{"formula": "Al substituting for Si at the coincidence interface of tetragonal MoSi2(110) with bcc Ta(110)", "case": "most stable site, one solute atom per 1.06 nm², matched at 3:7 surface cells, rotated by 24.7°, Ta strained by 1.4% and -3.1%", "xc": "DFT-r2SCAN", "remark": "an idealized interface, with no sites tried inside the Ta", "nearest Si neighbour distance from the Al solute [Å]": 2.60, "nearest Mo neighbour distance from the Al solute [Å]": 2.62, "q_Bader of the Al solute [e]": 1.94, "volume of the Voronoi polyhedron around the Al solute [Å3]": 13.7}
{"formula": "Al in place of Si at the coincidence heterointerface of tetragonal MoSi2(110) and pure Ti(0001)", "case": "minimum-energy site, one solute / 0.71 nm², 4:9 surface supercell match, θ = 0.1°, Ti strains 2.8% and 2.5%", "xc": "DFT-r2SCAN", "remark": "an idealized interface, with no sites tried inside the Ti; a lower structure may exist", "nearest Si neighbour distance from the Al solute [Å]": 2.61, "nearest Mo neighbour distance from the Al solute [Å]": 2.61, "q_Bader of the Al solute [e]": 1.96, "volume of the Voronoi polyhedron around the Al solute [Å3]": 13.6}